Computed values

[HSE] α-cristobalite GeO2 (space group P41212): calculated band gap = 5.47 eV; vs lab value: GeO2 (rutile, P42/mnm): band gap 4.68 eV
[GGA-PBEsol] ordered In₀.₅Ga₀.₂₅Al₀.₂₅Sb₀.₇₅P₀.₂₅ (space group P1, No. 1): calculated band gap = 0.25 eV